DFT results

When a sheet of Mo2S6Ti (Cm) (2 layers) is calculated with r²SCAN+D3(BJ), the electron affinity χ is 6.10 eV. When the (001) surface of Ti2In (Cmcm) (12.0 Å film) is calculated with HSEsol, the calculated band gap is 0.00 eV. We ran vdW-DF on a phosphorus-on-tellurium substitution (site 2 of 4) in Pb3SeSn2Te4 (Cm) (1 in 12) (remark: doubtful: it includes the strain energy of another functional's geometry) and found that its energy of substitution is 1.54 eV. When Ge2SSe2Sn (P3m1) is calculated with hybrid DFT (HSE06), the calculated largest eigenvalue gap in the neighborhood of the Fermi level is 0.433 eV and the calculated electronic gap between occupied and empty levels is 0.433 eV. We ran DFT (r2SCAN) on Ti substituting for Ta in TaCu3Zn2 (P4/mmm) (1 in 4) and found that its density of states N(E) averaged over approximately EF ± 0.4 eV is 0.434 states/eV per atom. When Y5ScRh3Pd3 (Imm2) is calculated with DFT (PBEsol), the ΔEf is -0.84 eV atom⁻¹. When Ag2S4SnZn (Pmc2_1) is calculated with DFT (r2SCAN), the mean atomic volume is 23.1 Å3/atom. When the (001) surface of NaErCl4 (P2/c) (10.2 Å film) is calculated with DFT (PBEsol), the highest spin magnetic moment among all atomic sites is 2.835 μB.